C15 V2Zr by r2SCAN → DOS within ~0.2 eV of E_F 2.067 states/eV per atom
cubic tantalum carbide by r2SCAN → DOS within ~0.2 eV of E_F 0.304 states/eV per atom, Fermi-surface average of v_F 9.958 10⁵ m/s
Ru2BiNaO6 [Cmm2, orthorhombic] by PBE → DOS within ~0.2 eV of E_F 0.523 states/eV per atom, energy per atom referenced to the P4mm structure -1.22 meV per atom
L12 MnPt3 [Pm-3m], at 6 GPa by PBE → DOS within ~0.2 eV of E_F 0.802 states/eV per atom, Fermi-surface average of v_F 4.128 10⁵ m/s, spin polarization P close to the Fermi level 25.91 %, max. atomic spin moment m_s 3.756 Bohr magnetons; vs experimental value: MnPt3 (Pm-3m) at ambient pressure: ordered moment 3.72 μB (for Mn, Mn site, incompletely ordered alloy, polarized neutron diffraction)
NaBaP6 [Cm, monoclinic], +1.12% [001]/[010] shear strain by LDA → DOS within ~0.2 eV of E_F 0.191 states/eV per atom
CuGe2SnO5 [P3m1, trigonal], uniaxial [1-100] strain of +0.75% by rev-vdW-DF2 → DOS within ~0.2 eV of E_F 0.262 states/eV per atom, E_strained − E_unstrained 0.301 meV per atom, uniaxial stress σ (positive in tension) 0.858 GPa
MoW2Nb [Pm, monoclinic] by SCAN → DOS within ~0.2 eV of E_F 0.400 states/eV per atom, Fermi-surface average of v_F 7.912 10⁵ m/s
GaBNSb [P-6m2, hexagonal], 1 GPa by r²SCAN+D3(BJ) (remark: doubtful) → DOS within ~0.2 eV of E_F 0.040 states/eV per atom
ZnMo3Ta3Ge [R3, rhombohedral] by PBEsol → DOS within ~0.2 eV of E_F 0.788 states/eV per atom
Nb2TaC3 [R32, rhombohedral], uniaxial [0001] strain of +1.5% by PBE → DOS within ~0.2 eV of E_F 0.811 states/eV per atom
WSbBr [P-6m2, hexagonal] by LDA → DOS within ~0.2 eV of E_F 0.805 states/eV per atom
InCuCoSb [Pmn21, orthorhombic], (001)-plane biaxial strain: +1.2% by optB88-vdW → DOS within ~0.2 eV of E_F 0.665 states/eV per atom
Cr3Nb3C4 [P4mm, tetragonal], 2.5 GPa by SCAN → DOS within ~0.2 eV of E_F 0.482 states/eV per atom, spin polarization P close to the Fermi level 28.70 %, max. atomic spin moment m_s 3.152 Bohr magnetons
ZnAu2 [Fd-3m, cubic] by LDA → DOS within ~0.2 eV of E_F 0.337 states/eV per atom
Mn2Te3 [R-3c, rhombohedral], (0001)-plane biaxial strain: +0.8% by PBEsol → DOS within ~0.2 eV of E_F 0.739 states/eV per atom, max. atomic spin moment m_s 2.850 Bohr magnetons, E_strained − E_unstrained 0.630 meV per atom, average in-plane stress (σ_xx + σ_yy)/2 (tensile > 0) 0.596 GPa
CdSbBiS [P4/nmm, tetragonal], 3 GPa by LAK → DOS within ~0.2 eV of E_F 0.106 states/eV per atom
K4PBr [R-3m, rhombohedral] by PW91 (remark: doubtful) → DOS within ~0.2 eV of E_F 0.117 states/eV per atom
PdPtSi2 [Pmn21, orthorhombic] by r2SCAN → DOS within ~0.2 eV of E_F 0.249 states/eV per atom
Li2CdPd [Fm-3m], on the lattice of Li2CdPb by r2SCAN → DOS within ~0.2 eV of E_F 0.312 states/eV per atom, Fermi-surface average of v_F 8.955 10⁵ m/s
ZnAgCa [C2/m, monoclinic], +1.5% biaxial strain parallel to (001), zero out-of-plane strain by PBEsol → DOS within ~0.2 eV of E_F 0.558 states/eV per atom, E_strained − E_unstrained 3.082 meV per atom, average in-plane stress (σ_xx + σ_yy)/2 (tensile > 0) 1.876 GPa
MgFeO2 [P4/mmm] by LDA → DOS within ~0.2 eV of E_F 0.463 states/eV per atom, Fermi-surface average of v_F 3.793 10⁵ m/s, spin polarization P close to the Fermi level -58.87 %, max. atomic spin moment m_s 2.314 Bohr magnetons
InTe2 [P-3m1, trigonal], (001)-plane biaxial strain: +2% by PBE → DOS within ~0.2 eV of E_F 0.581 states/eV per atom, E_strained − E_unstrained 4.118 meV per atom, average in-plane stress (σ_xx + σ_yy)/2 (tensile > 0) 1.126 GPa
ordered InP0.5Sb0.5 [R3m, rhombohedral], 6 GPa by PBE (remark: doubtful) → DOS within ~0.2 eV of E_F 0.041 states/eV per atom
Ni3Pd3CoMn [P-4m2, tetragonal], (001)-plane biaxial strain: -1% by r2SCAN → DOS within ~0.2 eV of E_F 0.674 states/eV per atom, spin polarization P close to the Fermi level -60.94 %, max. atomic spin moment m_s 4.007 Bohr magnetons, E_strained − E_unstrained 2.192 meV per atom, average in-plane stress (σ_xx + σ_yy)/2 (tensile > 0) -2.751 GPa